Q: What does MACE-MPA-0 (machine-learned potential) give for LaYB4C4 (#83)?
A: The E_form is -0.5 eV atom⁻¹.

Task: estimate the r²SCAN result for MoC2 (#194).
Answer: E_form 1.0 eV atom⁻¹

Q: What does LDA give for zinc-blende manganese selenide (remark: not the ground state)?
A: The E_form is 0.1 eV atom⁻¹.
When MnSe (Fm-3m) is measured, the formation enthalpy is -154.81 kJ/mol, or -0.80224 eV/atom.

Q: What does MACE-MPA-0+D3(BJ) (machine-learned potential) give for spinel cadmium aluminum selenide?
A: The E_form is -0.8 eV atom⁻¹.

Q: What does PBE give for TaTiCrC (#164) (remark: doubtful: it includes the strain energy of another functional's geometry)?
A: The E_form is -0.1 eV atom⁻¹.

Q: What does SCAN give for ZrSi2CGe2 (#44) (remark: doubtful: it includes the strain energy of another functional's geometry)?
A: The E_form is 0.1 eV atom⁻¹.

Q: What does LDA give for YCu4Al8 (#139) (remark: doubtful: it includes the strain energy of another functional's geometry)?
A: The E_form is -0.3 eV atom⁻¹.

Q: What does MACE-MPA-0 (machine-learned potential) give for Sr2TaSnO6 (P4/mmm)?
A: The E_form is -2.7 eV atom⁻¹.

Q: What does revPBE give for SnGeSb4Te8 (#10)?
A: The E_form is 0.0 eV atom⁻¹.

Task: estimate the PBEsol result for InAgO (#67).
Answer: E_form -0.3 eV atom⁻¹

Task: estimate the WC result for cubic lead hafnate (#221).
Answer: E_form -2.7 eV atom⁻¹

Q: What does PBEsol give for ordered Sc0.5In0.5N (#123)?
A: The E_form is -0.9 eV atom⁻¹.